amorphous InGaZnO4 of low density (4.75 g/cm³), O atom (bonded to 2 In and 1 Ga; 2.99 Å from the defect) at an O vacancy (charge 0; the missing O was bonded to 2 In and 1 Zn; nearest metals Zn at 1.6 Å, In at 1.9 Å, In at 2.5 Å, Ga at 3.0 Å and Ga at 3.5 Å) by HSE06 on r2SCAN geometries (remark: such values missed their lab check; a learned potential made the glass) -> C_Q(¹⁷O) 4.85 MHz